Q: What does RPBE on r2SCAN geometries give for Li_Zr in a-Ni50Zr50 (mean over sites) (remark: the same calculation in r2SCAN missed its lab check; a learned potential made the glass; only 1 site gave a value; sites were chosen for an easy hop of the host's atom)?
A: The activation energy of the vacancy hop relative to Zr's own (barrier difference less binding) is 0.07 eV.